First-principles data

HSE gives a Si vacancy with added 3 H near the interface of pseudomorphic Si0.75Ge0.25 on Si(001) (3.4 Å into the Si from interface 1) (remark: one site in one model; not checked against measurements) a binding energy (positive if bound) relative to 3 separate atoms of interstitial H 6.8 Å into the Si (Fermi level at the CBM of Si0.75Ge0.25) of 5.56 eV.